Calculated properties

| Formula | Symmetry | System | Theory | Result |
|---|---|---|---|---|
| BaPbF₄ | P4/mmm | - | PBEsol | vt (polycrystal) 1.955 km/s; Debye characteristic temperature from elastic data 248.7 K |
| Ra₂SrCaBr₈ | C2/m | - | r²SCAN+D4 | cell volume per atom 36 A^3/atom |
| Ga₅N₃O₃ | Pmm2 | - | HSE06 | ΔHf -1.1 eV per atom |
| CsAgCaH₄ | I4mm | - | ωB97X | computed E_gap 7.4 eV |
| Sn2GeSi5 | P-42m | +4.5% uniaxial strain along [110] | r2SCAN | unit cell dimension a 5.861 angstrom; cell length c 5.680 angstrom; mass density 3.838 g/cm3; mean nearest-neighbour distance 2.459 angstrom; shortest Sn–X distance (X in the first shell) 2.568 angstrom; d_max from Sn to its first coordination shell 2.598 angstrom |
| CaMgIn | P4/nmm | - | MS-PBEl | cell volume per atom 29 A^3/atom |
| AuPO₄ | C2/c | - | r²SCAN+D3(BJ)-ATM | cell volume per atom 14 A^3/atom |
| K₂LiSb | R3m | - | optB88-vdW | cell volume per atom 33 A^3/atom |